Computed values

| Formula | Space group | Case | Theory | Theoretical band gap [eV] | measured |
|---|---|---|---|---|---|
| Ti2Cl3I3 | Amm2 | +1% uniaxial strain along [100] | optB88-vdW | 0.0 | - |
| AlGe2TaO6 | Fm-3m | at 8 GPa | LDA | 2.0 | - |
| cubic intermetallic Fe₃Al | Pm3̄m, #221 | at 12 GPa | revTPSS | 0.0 | Fe3Al (Fm-3m) at ambient pressure: band gap 0 eV (metallic, no gap) |
| tetragonal ordered Hf₀.₅Ti₀.₅O₂ | I4̄m2, #119 | - | vdW-DF-cx | 2.2 | Hf0.5Ti0.5O2 (orthorhombic, Pbcn): optical gap 3.42 eV (nanostructure, nanocrystalline sputtered film, allowed indirect transition, optical transmission) |